Task: estimate the PBEsol on HSE06 geometries result for Sc on Hf's site in HfZrO4 (space group Pc) (polar orthorhombic phase, Hf and Zr in alternate (001) planes, charge 0, spin 1/2, about C1 symmetry) (remark: a lower, rearranged state exists).
Answer: integrated spin density summed over all Hf sites -0.01 electrons, integrated spin density summed over all O sites 1.04 electrons, integrated spin density summed over all Sc sites -0.01 electrons and integrated spin density summed over all Zr sites -0.02 electrons

Task: estimate the PBEsol on HSE06 geometries result for a magnesium atom occupying a hafnium lattice site adjacent to a tungsten atom occupying a hafnium lattice site in m-HfO2 (Q = -2, S = 1, ~C1).
Answer: integrated spin density summed over all Hf sites 0.14 electrons, integrated spin density summed over all Mg sites 0.00 electrons, integrated spin density summed over all O sites 0.50 electrons and integrated spin density summed over all W sites 1.35 electrons

Task: estimate the r2SCAN on HSE06 geometries result for a lanthanum atom occupying a hafnium lattice site in tetragonal HfSiO4 (space group I4_1/amd, no. 141) (charge state 0, total spin 1/2, approximate point group C1) (remark: the defect's images may have set the spin's place).
Answer: integrated spin density summed over all Hf sites -0.02 electrons, integrated spin density summed over all La sites 0.01 electrons, integrated spin density summed over all O sites 1.03 electrons and integrated spin density summed over all Si sites -0.01 electrons